DFT results

At the RPBE-D3//r²SCAN+rVV10 level, H2 adsorption on hydroxylated hexagonal La2O3(0001), OH coverage 10.0 nm⁻² (coverage 0.83 per nm², intact) (remark: not checked against measurements; one of several forms of this termination; the surface is metastable, as it has a lower form) shows an adsorption energy (negative if bound) of -0.13 eV.
At the rev-vdW-DF2 level, cyclo[CH(SiI3)CHCHCHCH]/PtSi(011), Si-terminated (axes b < a < c) (remark: this method missed its lab check) shows an adsorption energy (negative if bound) of -2.34 eV and a formation energy (against HI(g), SiH4(g), CH4(g) and H2(g)) of 1.47 eV.
According to RPBE//rev-vdW-DF2, CF2CO adsorbed on Ru(0001) (remark: the same calculation in rev-vdW-DF2 missed its lab check) has an adsorption energy (negative if bound) of -2.18 eV and a formation energy (against H2O(g), CH4(g), HF(g) and H2(g)) of 4.81 eV.
At the r²SCAN+rVV10 level, Mo(C6H6)2 adsorbate on a bare β-Mo2N(001) slab (coverage 0.69 per nm², intact) (remark: this method missed its lab check; partly dissociated, with a bond stretched by over 18%; the surface is metastable, as it has a lower form) shows an adsorption energy (negative if bound) of -3.89 eV.
At the rev-vdW-DF2//r²SCAN+rVV10 level, RuCp2 adsorbed on bare bixbyite Y2O3(111) (coverage 0.52 per nm², intact) (remark: not checked against measurements) shows an adsorption energy (negative if bound) of -0.99 eV.
According to RPBE-D3//r²SCAN+rVV10, HBr adsorbed on H-terminated Ge(100)-(2×1) with one H per dimer atom (coverage 0.78 per nm², intact) (remark: not checked against measurements) has an adsorption energy (negative if bound) of -0.21 eV.
At the optB88-vdW//rev-vdW-DF2 level, N2* on NH-precovered Rh(111), 7.9 NH nm⁻² (1.01 nm² cell) (remark: the same calculation in rev-vdW-DF2 missed its lab check on clean surfaces) shows an adsorption energy (negative if bound) of -0.24 eV and a change in adsorption energy from the clean surface (positive if weaker) of 0.39 eV.
According to RPBE//rev-vdW-DF2, C2H2 on the Mo/Si-terminated (110) surface of tetragonal MoSi2 (remark: the same calculation in rev-vdW-DF2 missed its lab check) has an adsorption energy (negative if bound) of -2.40 eV and a formation energy (against CH4(g) and H2(g)) of 2.13 eV.
At the r²SCAN+rVV10 level, N2H4 on fluorinated m-HfO2(001) (7.6 bridging F/nm²) (coverage 0.95 per nm², intact) (remark: not checked against measurements; one of several forms of this termination; the surface is metastable, as it has a lower form) shows an adsorption energy (negative if bound) of -2.18 eV.
At the rev-vdW-DF2 level, Hhfac adsorbed on Ir(211) (Hhfac: hexafluoroacetylacetone (enol)) (remark: this method missed its lab check) shows an adsorption energy (negative if bound) of -2.42 eV and a formation energy (against H2O(g), CH4(g), HF(g) and H2(g)) of 7.33 eV.
According to optB88-vdW//rev-vdW-DF2, the BH2Cl/Mo(321) adsorption system (remark: the same calculation in rev-vdW-DF2 missed its lab check; some starts fell apart, so it may be short-lived) has an adsorption energy (negative if bound) of -2.54 eV and a formation energy (against BH3(g), HCl(g) and H2(g)) of -3.49 eV.
According to r²SCAN+rVV10, hexafluorobutadiene adsorbed on bare α-quartz SiO2(0001), closed by siloxane bridges (coverage 0.70 per nm², intact) (remark: not checked against measurements) has an adsorption energy (negative if bound) of -0.46 eV.